r2SCAN-D4/SMD//B3LYP-D4 gives the wet-etch step in which aqueous HF2⁻ cleaves SiH3-H at the Si-H bond (1 M etchant, 3 more waters treated explicitly, associative channel) (remark: this method missed its lab check; the change with temperature is unreliable) a log₁₀(k_TST/s⁻¹) per bond (80 °C, [etchant] = 1 M) of 1.7.
LC-ωPBE-D3(BJ)/SMD//B3LYP-D4 predicts that aqueous germanium–hydrogen bond oxidation in the GeH(SiH3)2–H cluster model of SiGe with H2O2 as the oxidant (extra explicit H2O: 3, etchant: 1 mol/L, mechanism: one-step oxidation) (remark: this method missed its lab check; the change with temperature is unreliable; B3LYP-D4 and ωB97M-V disagree, so the saddle may be misplaced; ωB97M-V's barriers for Ge and SiGe are far above those from measured etch rates) has a log₁₀(k_TST/s⁻¹) per bond (80 °C, [etchant] = 1 M) of -16.0.
r2SCAN-D4/SMD//B3LYP-D4 predicts that the reaction of Si(NHSiH3)2(NH2)-NHSiH3 (SiN cluster model) with liquid water to break the Si-N bond (+3 explicit H2O, pure H2O, associative) (remark: this method missed its lab check; the change with temperature is unreliable; ωB97M-V's Si-N barriers are far below those from measured etch rates) has a log10 of the Eyring rate constant per bond (s⁻¹) in pure water at 80 °C of 0.4 and a log10 of the Eyring rate constant per bond (s⁻¹) in pure water at 160 °C of 1.0.
LC-ωPBE-D3(BJ)/SMD//B3LYP-D4 predicts that the aqueous Si(OH)3-SiH3 + H2O reaction assisted by HF (Si–Si cleavage in a cluster model of silicon) (1 M etchant, 3 more waters treated explicitly, associative channel) (remark: this method missed its lab check; the change with temperature is unreliable) has a log₁₀(k_TST/s⁻¹) per bond (80 °C, [etchant] = 1 M) of -6.5.
r2SCAN-D4/SMD//B3LYP-D4 gives the cleavage of the Ge–H bond in the germanium cluster model GeH(GeH3)2–H by HF in aqueous solution (extra explicit H2O: 4, etchant: 1 mol/L, pathway: direct, no adduct) (remark: this method missed its lab check; the change with temperature is unreliable; ωB97M-V's barriers for Ge and SiGe are far above those from measured etch rates) a log₁₀(k_TST/s⁻¹) per bond (80 °C, [etchant] = 1 M) of -7.3.
r2SCAN-D4/SMD//B3LYP-D4 gives Si-Cl bond cleavage in SiH(SiH3)2-Cl (cluster model of halogen-etched Si) by aqueous OH⁻ (extra explicit H2O: 3, etchant: 1 mol/L, pathway: direct, no adduct) (remark: this method missed its lab check; the change with temperature is unreliable; rough, as its top isn't a saddle) a log₁₀(k_TST/s⁻¹) per bond (80 °C, [etchant] = 1 M) of 6.1.
ωB97M-V/C-PCM//B3LYP-D4 predicts that the wet-etch step in which HF in water breaks the Si-N bond of the SiBN cluster model Si(NH2)3-NHBH2 (1 M etchant, 3 more waters treated explicitly, associative channel) (remark: this method missed its lab check; the change with temperature is unreliable; probably overstates the barrier, as another protonated group would leave first; ωB97M-V's Si-N barriers are far below those from measured etch rates) has a log₁₀(k_TST/s⁻¹) per bond (80 °C, [etchant] = 1 M) of -1.2.
r2SCAN-D4/SMD//B3LYP-D4 gives the aqueous reaction of water with the SiGe model cluster GeH(GeH3)2-SiH3 that breaks the Ge–Si bond (3 additional explicit water molecules, pure water, direct pathway without an adduct) (remark: this method missed its lab check; the change with temperature is unreliable; ωB97M-V's barriers for Ge and SiGe are far above those from measured etch rates) a log10 of the Eyring rate constant per bond (s⁻¹) in pure water at 80 °C of -18.7 and a log10 of the Eyring rate constant per bond (s⁻¹) in pure water at 160 °C of -14.1.
LC-ωPBE-D3(BJ)/SMD//B3LYP-D4 predicts that Si-O bond breaking (Hf silicate cluster: Si(OH)3-OHf(OH)3, attacking species: H2O, solvent: water) (+3 explicit H2O, pure H2O, associative) (remark: this method missed its lab check; the change with temperature is unreliable; the metal has fewer neighbors than in many solids, so may react far more easily than its film; the metal may hold too few waters; forms with a further bridge, which can be much lower, were left out) has a log10 of the Eyring rate constant per bond (s⁻¹) in pure water at 80 °C of 2.0 and a log10 of the Eyring rate constant per bond (s⁻¹) in pure water at 160 °C of 3.8.
r2SCAN-D4/SMD//B3LYP-D4 gives Si-Si bond oxidation by peracetic acid in water (Si cluster model SiHF2-SiH3) (1 M etchant, +3 explicit H2O, multi-step oxidation) (remark: this method missed its lab check; the change with temperature is unreliable) a log₁₀(k_TST/s⁻¹) per bond (80 °C, [etchant] = 1 M) of 8.1.
r2SCAN-D4/SMD//B3LYP-D4 gives the aqueous cleavage of the Si-O bond of Si(OH)2-O in the ring Si(OH)2O(Si(OH)2O)3 (a cluster model of SiO2) by F⁻ (1 M etchant, 3 more waters treated explicitly, associative channel) (remark: this method missed its lab check; the change with temperature is unreliable) a log₁₀(k_TST/s⁻¹) per bond (80 °C, [etchant] = 1 M) of 4.9.
r2SCAN-D4/SMD//B3LYP-D4 gives the attack of HF on Si(OH)3-OAl(OH)2(H2O) (a cluster representing aluminum silicate) that breaks the Si–O bond in water (1 M etchant, 3 more waters treated explicitly, associative channel) (remark: this method missed its lab check; the change with temperature is unreliable; the metal has fewer neighbors than in many solids, so may react far more easily than its film; the metal may hold too few waters; forms with a further bridge, which can be much lower, were left out) a log₁₀(k_TST/s⁻¹) per bond (80 °C, [etchant] = 1 M) of 4.6.
LC-ωPBE-D3(BJ)/SMD//B3LYP-D4 predicts that Sn-O scission by H3PO4(aq) in Sn(CH3)(OH)2-OSn(OH)2CH3 (Sn-oxo resist cluster model) (3 added explicit waters, c(etchant) = 1 mol/L, via initial addition of the new group to the metal) (remark: this method missed its lab check; the change with temperature is unreliable; the metal has fewer neighbors than in many solids, so may react far more easily than its film; the metal may hold too few waters; ωB97M-V's barriers on metals are below measured ones; forms with a further bridge, which can be much lower, were left out) has a log₁₀(k_TST/s⁻¹) per bond (80 °C, [etchant] = 1 M) of 8.8 and a log₁₀(k_TST/s⁻¹) per bond (160 °C, [etchant] = 1 M) of 9.4.
PBE0-D3(BJ)/SMD//B3LYP-D4 gives the aqueous cleavage of the Si-B bond of Si(OH)3-BH3⁻ (a cluster model of boron-doped silicon) by HF2⁻ (3 further explicit waters, etchant at 1 mol/L, direct path with no adduct) (remark: this method missed its lab check; the change with temperature is unreliable; continuum solvation is poor at so high a charge) a log₁₀(k_TST/s⁻¹) per bond (80 °C, [etchant] = 1 M) of -3.1.
LC-ωPBE-D3(BJ)/SMD//B3LYP-D4 predicts that wet-chemical scission of the titanium silicate model compound Ti(OH)3–OSi(OH)3 at its Ti–O bond by aqueous H2O2 along a pathway that conserves the O–O bond (3 added explicit waters, c(etchant) = 1 mol/L, via initial addition of the new group to the metal) (remark: this method missed its lab check; the change with temperature is unreliable; a lower path may exist; the metal has fewer neighbors than in many solids, so may react far more easily than its film; the metal may hold too few waters; ωB97M-V's barriers on metals are below measured ones; forms with a further bridge, which can be much lower, were left out) has a log₁₀(k_TST/s⁻¹) per bond (80 °C, [etchant] = 1 M) of 3.7.
LC-ωPBE-D3(BJ)/SMD//B3LYP-D4 gives the aqueous-phase attack of the H2F3⁻ ion that cleaves the Si–N bond of Si(OH)3-NH2 (a cluster representing silicon nitride) (1 M etchant, 3 more waters treated explicitly, associative channel) (remark: this method missed its lab check; the change with temperature is unreliable; ωB97M-V's Si-N barriers are far below those from measured etch rates) a log₁₀(k_TST/s⁻¹) per bond (80 °C, [etchant] = 1 M) of 8.1.
PBE0-D3(BJ)/SMD//B3LYP-D4 predicts that Sn-O scission by HF(aq) in Sn(OH)3-OSn(OH)2CH3 (Sn-oxo resist cluster model) (3 added explicit waters, c(etchant) = 1 mol/L, via initial addition of the new group to the metal) (remark: this method missed its lab check; the change with temperature is unreliable; rough, as its top isn't a saddle; the metal has fewer neighbors than in many solids, so may react far more easily than its film; the metal may hold too few waters; ωB97M-V's barriers on metals are below measured ones; forms with a further bridge, which can be much lower, were left out) has a log₁₀(k_TST/s⁻¹) per bond (80 °C, [etchant] = 1 M) of 7.9.
ωB97M-V/C-PCM//B3LYP-D4 gives the aqueous cleavage of the Si-O bond of Si(OH)3-OSi(OH)F2 (a cluster model of SiO2) by water (3 further explicit waters, in pure water, associative path) (remark: this method missed its lab check; the change with temperature is unreliable) a log10 of the Eyring rate constant per bond (s⁻¹) in pure water at 80 °C of -0.1 and a log10 of the Eyring rate constant per bond (s⁻¹) in pure water at 160 °C of 0.3.
r2SCAN-D4/SMD//B3LYP-D4 predicts that the aqueous cleavage of the Si-O bond of Si(OH)2-O in the ring Si(OH)2O(Si(OH)2O) (a cluster model of strained SiO2) by F⁻ (1 M etchant, 3 more waters treated explicitly, associative channel) (remark: this method missed its lab check; the change with temperature is unreliable) has a log₁₀(k_TST/s⁻¹) per bond (80 °C, [etchant] = 1 M) of 9.2.
ωB97M-V/C-PCM//B3LYP-D4 predicts that the aqueous reaction of water with the SiO2 model cluster Si(OSiH3)2(OH)-OSiH3 that breaks the Si–O bond (+3 explicit H2O, pure H2O, associative) (remark: this method missed its lab check; the change with temperature is unreliable) has a log10 of the Eyring rate constant per bond (s⁻¹) in pure water at 80 °C of -2.0 and a log10 of the Eyring rate constant per bond (s⁻¹) in pure water at 160 °C of -1.1.
ωB97M-V/C-PCM//B3LYP-D4 gives the aqueous cleavage of the Si-H bond of Si(OSiH3)3-H (a cluster model of silicon's native oxide) by F⁻ (1 M etchant, 3 more waters treated explicitly, associative channel) (remark: this method missed its lab check; the change with temperature is unreliable) a log₁₀(k_TST/s⁻¹) per bond (80 °C, [etchant] = 1 M) of -0.3.
PBE0-D3(BJ)/SMD//B3LYP-D4 predicts that the reaction of Si(NH2)2(OH)-NHSiH3 (SiN cluster model) with liquid water to break the Si-N bond (+3 explicit H2O, pure H2O, associative) (remark: this method missed its lab check; the change with temperature is unreliable; ωB97M-V's Si-N barriers are far below those from measured etch rates) has a log10 of the Eyring rate constant per bond (s⁻¹) in pure water at 80 °C of 2.9 and a log10 of the Eyring rate constant per bond (s⁻¹) in pure water at 160 °C of 3.3.
LC-ωPBE-D3(BJ)/SMD//B3LYP-D4 predicts that the wet chemical oxidation of the In-P bond in InP (cluster model InCl2(H2O)-PH2) by aqueous Br2 (1 M etchant, +3 explicit H2O, multi-step oxidation) (remark: this method missed its lab check; the change with temperature is unreliable; rough, as its top isn't a saddle; the metal has fewer neighbors than in many solids, so may react far more easily than its film; the metal may hold too few waters; ωB97M-V's barriers on metals are below measured ones) has a log₁₀(k_TST/s⁻¹) per bond (80 °C, [etchant] = 1 M) of 8.5.
PBE0-D3(BJ)/SMD//B3LYP-D4 gives the aqueous cleavage of the Si-B bond of SiH2(OH)-BH3⁻ (a cluster model of boron-doped silicon) by water (3 additional explicit water molecules, pure water, direct pathway without an adduct) (remark: this method missed its lab check; the change with temperature is unreliable) a log10 of the Eyring rate constant per bond (s⁻¹) in pure water at 80 °C of -7.6 and a log10 of the Eyring rate constant per bond (s⁻¹) in pure water at 160 °C of -5.3.